First-principles data

| Crystal | System | Functional | Remark | Al Bader charge (ground state) [e] | Final-state partial charge on Al from Bader analysis, including the charge of the core hole [e] | Spread of the Al 2p3/2 initial-state shifts across like atoms (highest minus lowest) [eV] |
|---|---|---|---|---|---|---|
| clean α-Al2O3(0001) | surface Al atom (bonded to 3 O, and to Cl of the adsorbate; 0.3 Å above the adsorbate-free surface's top heavy atom; one of 3 alike) beside reacted WCl6 (split into Cl5OW (with O from the slab, on Al) and Cl (on Al)), coverage 0.73 × 10¹⁴ cm⁻² | r²SCAN on r²SCAN+rVV10 geometries | other products may be lower | 2.47 | 2.89 | 0.63 |